{"formula": "amorphous In-Zn oxide (In:Zn = 5:1)", "case": "O atom (bonded to 4 In; 2.78 Å from the defect) at an O vacancy holding one H (charge +1; as H on metal; the missing O was bonded to 3 In and 1 Zn; nearest metals In at 2.1 Å, In at 2.2 Å, In at 2.6 Å, Zn at 3.3 Å and In at 3.4 Å)", "xc": "HSE06 on r2SCAN geometries", "remark": "such values missed their lab check; a learned potential made the glass", "¹⁷O NMR quadrupolar coupling parameter C_Q [MHz]": -2.51}